Computed values

| Compound | Symmetry | Case | Theory | Remark | Result |
|---|---|---|---|---|---|
| ScAu4 | I4/m | - | r2SCAN + Boltzmann transport with electron-phonon scattering | this method missed its lab check on Hall coefficients for a constant mean free path | ordinary Hall coefficient for B ∥ a and ω_cτ ≪ 1 at 295 K (R_H < 0 for electrons) 2.36 ×10⁻¹⁰ m³/C; ordinary weak-field Hall coefficient at 295 K with the field along the c axis (negative for electron-like carriers) -0.612 ×10⁻¹⁰ m³/C; ordinary R_H at 295 K (low-field limit, directional average, negative if electron-like) 1.37 ×10⁻¹⁰ m³/C; 295 K Hall mobility calculated from directional means (phonon scattering only) 13 cm²/(V s) |
| Mg₃Pd | P6₃/mmc | at the r2SCAN equilibrium geometry | r2SCAN + Boltzmann transport with a constant relaxation time | this method missed its lab check on Hall coefficients for a constant mean free path; a component's sign depends on the scattering that is assumed | ordinary Hall coefficient for B ∥ a and ω_cτ ≪ 1 at 295 K (R_H < 0 for electrons) 0.183 ×10⁻¹⁰ m³/C; ordinary weak-field Hall coefficient at 295 K with the field along the c axis (negative for electron-like carriers) 1.17 ×10⁻¹⁰ m³/C; ordinary R_H at 295 K (low-field limit, directional average, negative if electron-like) 0.512 ×10⁻¹⁰ m³/C |
| CaAu | Cmcm | at the r2SCAN equilibrium geometry, lattice constants ordered a < c < b | LAK + Boltzmann transport with a constant mean free path | the same calculation in r2SCAN missed its lab check; a component's sign depends on the scattering that is assumed | ordinary Hall coefficient for B ∥ a and ω_cτ ≪ 1 at 295 K (R_H < 0 for electrons) -0.495 ×10⁻¹⁰ m³/C; ordinary Hall effect (OHE) coefficient in a weak b-axis magnetic field at 295 K (negative for electrons) 0.228 ×10⁻¹⁰ m³/C; ordinary weak-field Hall coefficient at 295 K with the field along the c axis (negative for electron-like carriers) -1.73 ×10⁻¹⁰ m³/C; ordinary R_H at 295 K (low-field limit, directional average, negative if electron-like) -0.666 ×10⁻¹⁰ m³/C |
| Nb₅GaSn₂ | I4/mcm | at the r2SCAN equilibrium geometry | HSE06 + Boltzmann transport with a constant relaxation time | the same calculation in r2SCAN missed its lab check on Hall coefficients for a constant mean free path | ordinary Hall coefficient for B ∥ a and ω_cτ ≪ 1 at 295 K (R_H < 0 for electrons) 2.19 ×10⁻¹⁰ m³/C; ordinary weak-field Hall coefficient at 295 K with the field along the c axis (negative for electron-like carriers) -17.4 ×10⁻¹⁰ m³/C; ordinary R_H at 295 K (low-field limit, directional average, negative if electron-like) -4.34 ×10⁻¹⁰ m³/C |
| YCuP2 | P4/nmm | r2SCAN structure | r2SCAN + Boltzmann transport with a constant mean free path | this method missed its lab check; the mean Hall coefficient's sign depends on the scattering that is assumed; so anisotropic that a polycrystal's value can lie far from the mean; numerically unsure, as it hardly conducts in one direction | ordinary Hall coefficient for B ∥ a and ω_cτ ≪ 1 at 295 K (R_H < 0 for electrons) 1.23 ×10⁻¹⁰ m³/C; ordinary weak-field Hall coefficient at 295 K with the field along the c axis (negative for electron-like carriers) 2.04 ×10⁻¹⁰ m³/C; ordinary R_H at 295 K (low-field limit, directional average, negative if electron-like) 1.50 ×10⁻¹⁰ m³/C |
| Pt₅HgP | P4/mmm | at the r2SCAN equilibrium geometry | LAK + Boltzmann transport with a constant relaxation time | the same calculation in r2SCAN missed its lab check on Hall coefficients for a constant mean free path; a component's sign depends on the scattering that is assumed | ordinary Hall coefficient for B ∥ a and ω_cτ ≪ 1 at 295 K (R_H < 0 for electrons) 0.381 ×10⁻¹⁰ m³/C; ordinary weak-field Hall coefficient at 295 K with the field along the c axis (negative for electron-like carriers) -0.277 ×10⁻¹⁰ m³/C; ordinary R_H at 295 K (low-field limit, directional average, negative if electron-like) 0.162 ×10⁻¹⁰ m³/C |
| La₃Ni₃Zn | Cmcm | r2SCAN-relaxed structure, a < b < c | r2SCAN + Boltzmann transport with a constant mean free path | this method missed its lab check; a component's sign depends on the scattering that is assumed | ordinary Hall coefficient for B ∥ a and ω_cτ ≪ 1 at 295 K (R_H < 0 for electrons) -6.84 ×10⁻¹⁰ m³/C; ordinary Hall effect (OHE) coefficient in a weak b-axis magnetic field at 295 K (negative for electrons) 0.586 ×10⁻¹⁰ m³/C; ordinary weak-field Hall coefficient at 295 K with the field along the c axis (negative for electron-like carriers) -1.09 ×10⁻¹⁰ m³/C; ordinary R_H at 295 K (low-field limit, directional average, negative if electron-like) -2.45 ×10⁻¹⁰ m³/C |
| CaF2-type NiSi₂ | - | - | PBEsol + Boltzmann transport with electron-phonon scattering | the same calculation in r2SCAN missed its lab check on Hall coefficients for a constant mean free path | low-field ordinary Hall constant at 295 K (positive if hole-like) 2.62 ×10⁻¹⁰ m³/C; lattice-scattering-limited Hall mobility at 295 K 24 cm²/(V s) |